DFT results

With DFT-HSE06, we obtain for an O vacancy near the interface between monoclinic HfO$_{2}$(001) and amorphous SiO$_{2}$, HfO$_{2}$ on top (0.6 Å into the amorphous SiO2 from interface 1, total charge +2, reaction: H in the O vacancy + H on a nearby anion → the vacancy + H2) (remark: one path at one site in one model; not checked against measurements) a ΔE‡ (forward) of 0.58 eV, a backward barrier of 1.28 eV and a total-energy change from initial to final state of -0.71 eV.

With DFT-HSE06, we obtain for silicon dangling bond with two Si neighbors and one O neighbor, near the interface between Si(001) and HfO$_{2}$ (0.4 Å into the Si from interface 1, the upper (001) face of Si against HfO2, total charge -1, reaction: Si-H + H in a bond of the channel → bare Si + H2) (remark: one path at one site in one model; the bonds that change differ from those named; this method missed its lab check) a ΔE‡ (forward) of 1.14 eV, a backward barrier of 0.59 eV and a total-energy change from initial to final state of 0.54 eV.

Calculations on a near-interface Ge dangling-bond defect backed by one Ge and two O in GeO$_{2}$ on Ge(001) (model 2) (1.1 Å into the amorphous GeO2 from interface 1, total charge 0, reaction: Ge• + HCl → Ge-Cl + H) with HISS (remark: one path at one site in one model; the released atom ends up bonded, not free; may include a change elsewhere in the stack; the start is hardly a minimum; not checked against measurements) yield a ΔE‡ (forward) of 0.07 eV.

Calculations on near-interfacial oxygen vacancy in the SiO$_{2}$/Si(110) system (0.1 Å into the Si from interface 1, total charge 0, reaction: Si-Si + H2 → Si-H + H-Si) with r2SCAN+rVV10 (remark: one path at one site in one model; not checked against measurements) yield a ΔE‡ (forward) of 2.20 eV, a backward barrier of 2.39 eV and a total-energy change from initial to final state of -0.19 eV.